First-principles data

a single Au adatom on monolayer 1T-HfS2 / HSE06+D3(BJ)//r2SCAN+rVV10 (remark: the same calculation in r2SCAN+rVV10 missed its lab check on metal adatoms; the program warned about an electronic state; may depend on the cell and k-mesh) / adsorption energy from the free atom (negative if bound): -1.042 eV
SiHCl₃* dissociation to SiCl₃* + H* on the (111) face of Si-terminated NiSi₂ carrying 7.8 CO per nm², supercell area of 1.15 nm² / harmonic transition-state theory on rev-vdW-DF2 (remark: this method missed its lab check on clean surfaces' barriers; the layer has a lower arrangement that the search missed; counts from the reactant's rearranged layer; the top may be too high, as its layer is in a higher form than the reactant's; the layer is metastable; only an estimate, as no saddle converged; may be too fast, as any rise to the separated fragments isn't counted) / log10 of the reaction probability per collision from the gas (300 °C, if the layer doesn't block it): -15.7
TaSi2 [P6222], free-standing 0.65 nm diameter [0001] nanowire, 15 atoms per repeat, as Ta5Si10 / PBEsol on rescaled r2SCAN geometries (remark: not checked against measurements; partly reconstructed from the ideal cut) / excess energy over the bulk crystal (0 K): 1.206 eV/atom / excess energy per nominal surface area (0 K): 2.18 J/m²
Ru2Al3 [I4/mmm], Nb migration by the vacancy mechanism, starting from Nb on Ru's site and a vacancy of Ru, whose lowest pair has Nb moved to Al's site / optB86b-vdW on r2SCAN geometries (remark: not checked against measurements; the host rearranges differently round the pair and the lone vacancy) / solute-vacancy binding energy (positive if they attract): 0.18 eV
an extra Ir atom in amorphous Sc2O3, charge 0, mean over cells' lowest sites / PBEsol on r2SCAN geometries (remark: not checked against measurements; a learned potential made the glass) / solution energy (against bulk Ir): 3.55 eV / solution energy (against a free Ir atom): -4.82 eV
gaseous InH2(NMe3), name: dihydrido(trimethylamine)indium / binary-encounter-Bethe (BEB) theory on G0W0 levels//ωB97X-D3(BJ) (remark: this method missed its lab check) / peak total electron-impact ionization cross section: 17.2 Å²
hydroxylated monoclinic HfO2(-111), with 2.3 terminal OH and 2.3 bridging OH per nm², band of the rock of CH2 bonded to C and Si (mixed with the rock of CH2 bonded to two C; the lower in wavenumber of 2 such; one mode per cell) at the reacting site after the step O-H* + Si(nPr)Cl3 → O-Si(nPr)Cl2* + HCl, 1.3 nm² cell / rev-vdW-DF2 (remark: not checked against measurements; the product may have lower forms) / infrared intensity (per cell, field normal to the surface): 16 km/mol
adsorbed P on the stepped (211) face of Rh, P coverage 1.4 atoms/nm², lowest-energy site / rev-vdW-DF2 / largest displacement of a host atom: 0.15 Å / strain energy of the host lattice: 0.16 eV
dissociation of cyclic CH(SiCl₃)CHCHCHCH* into (Cp)* + SiCl₃* on Si-terminated Mo₅Si₃(110) / r2SCAN+rVV10//rev-vdW-DF2 (remark: not checked against measurements) / reaction energy (each species adsorbed separately): 0.03 eV
amorphous InGaZnO4 with 6.9 OH per nm², band of the O-H stretch of hydrogen-bonded OH bonded to two Zn (one mode per cell) at the reacting site before the step O-H* + O-SiH2(NHtBu)* → (O)2SiH2* + tBuNH2 (earlier: SiH2(NHtBu)2 binds at O-H and loses NHtBu as tBuNH2), 1.2 nm² cell / GGA-PBEsol (remark: not checked against measurements; one small patch, and a learned potential made the glass; rough, from few k-points) / infrared intensity (per cell, summed over both in-plane directions): 500 km/mol
a-InGaZnO (In:Ga:Zn = 1:3:2), Zn atom (bonded to 4 O; 2.53 Å from the defect) at an O vacancy with one H 2.6 Å away (charge -1; as H on metal; the missing O was bonded to 1 Ga and 3 Zn; the metals nearest to the vacant site are Ga at 1.5 Å, Zn at 1.7 Å, Zn at 1.8 Å, Zn at 3.0 Å and Ga at 3.3 Å) / r2SCAN meta-GGA (remark: such values missed their lab check; a learned potential made the glass; metals trap two of the electrons, and in HSE06 such forms are almost never as stable as charge +1; the sign means little, as η is near 1) / quadrupole coupling C_Q of ⁶⁷Zn: 21.5 MHz / field-gradient asymmetry η: 0.93
δ-ZnCl₂ (100) slab, reaction Zn* + 2 Cl* + SMe2(g) → Zn vacancy + ZnCl2(SMe2)(g) at a top Zn atom (originally bonded to 4 Cl), 1.82 nm² supercell / HSE06-D3(BJ)//r2SCAN+rVV10 (remark: not checked against measurements) / overall reaction energy per atom removed: 1.79 eV
clean Al(111) surface, Cl atom (bonded to Al of the surface) of reacted Si2Cl6 (split into Cl5Si2 (on Al) and Cl (on Al)), adsorbed at an areal density of 0.91/nm² / RPBE ΔSCF on r2SCAN+rVV10 geometries (remark: its lab check passed, but had no case like this; other products may be lower) / core-level Cl 2p3/2 binding energy (from the Fermi level, calibrated to one measured line): 198.18 eV
ordered Hf₀.₅Zr₀.₅O₂ [Pc], Cr_Hf, M_tot = 1 μ_B at q = +1, M_tot = 2 μ_B at q = 0 / DD-r2SCAN (remark: the host also self-traps holes; such values missed their lab check) / vertical emission energy if radiative (hole capture at charge 0): 0.08 eV / vertical photoionization energy (hole release from charge +1): 2.54 eV
β-Si₃N₄(0001) (6.0 NH₂/nm², 6.0 NH/nm²), N atom (in Cl3H3N2W; bonded to 2 H and N; accepting an H bond from N, donating an H bond to Cl) of the adsorbed product of the step N-WCl4* + N2H4 → N-WCl3(NHNH2)* + HCl (earlier: WCl5 binds at N-H and loses Cl as HCl), adsorbed at an areal density of 0.67/nm² / r2SCAN on r2SCAN+rVV10 geometries (remark: the product may have lower forms) / Bader charge of N (ground state): -0.80 e / Bader charge of N (with the core hole, counting its charge): -0.94 e / adsorbate's gain of Bader electrons with the core hole (which overstates the charge transfer): 0.20
a-Ga-Zn-O (cation ratio Ga:Zn = 1:1), Ga atom (with a share of the trapped electrons; neighbours O at 1.84 and 1.84 Å; H at 1.79 Å; nearest metal Ga at 2.31 Å; 1.44 Å from the defect) at an O vacancy holding one H (charge -1; as H on metal; the missing O was bonded to 2 Ga and 1 Zn; nearest metals Ga at 1.4 Å, Ga at 2.0 Å, Zn at 2.0 Å, Ga at 3.3 Å and Ga at 3.5 Å) / r2SCAN ΔSCF (remark: not checked against measurements; a learned potential made the glass; metals trap two of the electrons; includes a lasting rearrangement of the glass; without the cell's charged background, about 0.2 eV higher per unit of positive charge) / core-level Ga 2p binding-energy shift (relative to its element's mean in the defect-free film): -0.51 eV